r2SCAN+rVV10//rev-vdW-DF2 predicts that Hf(N(CH3)2)2Cp adsorbed on Si-terminated HfSi(210) (axes b < c < a) (remark: the same calculation in rev-vdW-DF2 missed its lab check) has an E_form using solid Hf and CH4, NH3 and H2 gases as references of 5.77 eV.
ωB97M-V//ωB97X-D3(BJ) gives the gas-phase dissociative ionization e⁻ + Hf(CF3)Cl3 → HfCl3 + CF3⁺ + 2 e⁻ (remark: not checked against measurements) a thermochemical reaction threshold ΔE(0 K) of 12.14 eV.
hybrid DFT (HSE06) gives the complex formed by tin on the gallium site and the gallium vacancy in GaN (gallium nitride) (-1 charge state, S = 1/2, symmetry close to C1) a sum of Ga atomic spin populations of -0.01 electrons, a sum of N atomic spin populations of 1.01 electrons and a sum of Sn atomic spin populations of 0.00 electrons.
PBEsol + Boltzmann transport predicts that face-centered cubic Rh(111) with one adsorbed Ru atom in each surface cell (cell cross-section parallel to the surface: 100 Å²) (remark: the same calculation in r2SCAN missed its lab check) has a diffusivity of surface scattering, 1 - p (0 if perfectly specular) of 0.832, a dρ/d(1/t) per surface in the thick-film limit of 4.34 μΩ cm nm, a cross section for diffuse scattering per defect of 20.9 Å² and a Δ(ρd) at 1 defect/nm², relative to the clean surface of 1.09 μΩ cm nm.